With r²SCAN+rVV10, we obtain for ScIn3S6 [P3m1, #156] a ΔEf of -1.1 eV per atom.
Calculations on Ni3IrO5 [Cmcm, #63] with r²SCAN+U yield a ΔEf of -0.9 eV per atom.
With r2SCAN meta-GGA, we obtain for BaYO(BO3) [C2/m] a ΔEf of -3.3 eV per atom.
With r²SCAN+rVV10, we obtain for CoGaNbS5 [P2_1/m, #11] a ΔEf of -0.8 eV per atom.
Calculations on CuFeO(AsO4) [Pnnm, #58] with r2SCAN meta-GGA yield a ΔEf of -1.3 eV per atom.
Calculations on Ba2Fe3O7 [R3m, #160] with r2SCAN meta-GGA yield a ΔEf of -2.1 eV per atom.
With r2SCAN meta-GGA, we obtain for Ag11Mg11Fe3AlO3F39 [R3, #146] a ΔEf of -2.7 eV per atom.
Calculations on NiScSe [P2_1/m, #11] with r²SCAN+rVV10 yield a ΔEf of -1.2 eV per atom.
With r2SCAN meta-GGA, we obtain for Sc2Mo3Mn4Al3C6 [P-62m, #189] a ΔEf of -0.3 eV per atom.
With r²SCAN+rVV10, we obtain for Al5BiP4 [Pmm2, #25] a ΔEf of -0.5 eV per atom.
With r2SCAN meta-GGA, we obtain for NaYGe [P6_3/mmc, #194] a ΔEf of -0.6 eV per atom.
Calculations on Ti4In3B2 [P-6m2, #187] with r2SCAN meta-GGA yield a ΔEf of -0.5 eV per atom.
Calculations on Fe32O35 [P1, #1] with r²SCAN+U yield a ΔEf of -1.5 eV per atom.
Calculations on Fe2VO5 [C2/c, #15] with r²SCANh yield a ΔEf of -2.1 eV per atom.
With r2SCAN meta-GGA, we obtain for ZnHfRuO6 [Pnc2, #30] a ΔEf of -1.9 eV per atom.
Calculations on TiSn3Sb5 [Cmmm, #65] with r²SCAN+rVV10 yield a ΔEf of -0.1 eV per atom.
With r2SCAN meta-GGA, we obtain for Bi2CoO4 [Fddd, #70] a ΔEf of -1.1 eV per atom.
With r2SCAN meta-GGA, we obtain for ScRhCu2 [P3] a ΔEf of -0.5 eV per atom.
With r2SCAN meta-GGA, we obtain for Sc6Si [P-1, #2] (no spin) a ΔEf of -0.2 eV per atom.
Calculations on GdOs3B2 [P6/mmm, #191] with r2SCAN meta-GGA yield a ΔEf of -0.3 eV per atom.
Calculations on ordered Sn0.25Ge0.75O2 [Immm, #71] with r2SCAN meta-GGA yield a ΔEf of -1.8 eV per atom.
Calculations on Cr2IrSe5 [P-1, #2] with r²SCAN+rVV10 yield a ΔEf of -0.6 eV per atom.
With r2SCAN meta-GGA, we obtain for Ag2CuAsO4 [P1, #1] a ΔEf of -0.8 eV per atom.
With r²SCAN+U, we obtain for CaLaW2O7 [C2/c, #15] a ΔEf of -2.8 eV per atom.